{"formula": "Ge diffusion along the coincidence interface of Ir(111) with Ti-terminated TiN(111)", "case": "matched at 16:13 surface cells, rotated by 13.9°, TiN strained by 0.8% and 0.8%", "xc": "DFT-PBEsol", "remark": "the same calculation in r2SCAN missed its lab check; an idealized interface; metastable, as the host can rebuild around the defect", "ΔE_seg (reference: most stable solute site in bulk Ir, negative = segregation favored) [eV]": -0.24}
{"formula": "diffusion of N along the fcc Ir Σ5 (210)[001] symmetric tilt GB", "xc": "DFT-r2SCAN", "remark": "this method missed its lab check", "ΔE_seg (reference: most stable solute site in bulk Ir, negative = segregation favored) [eV]": -1.22}
{"formula": "W diffusion along the coincidence interface of Ir(111) with Si-terminated 3C-SiC(111)", "case": "matched at 4:3 surface cells, rotated by 30°, SiC strained by 1.9% and 1.9%", "xc": "RPBE", "remark": "the same calculation in r2SCAN missed its lab check; an idealized interface", "ΔE_seg (reference: most stable solute site in bulk Ir, negative = segregation favored) [eV]": -0.06}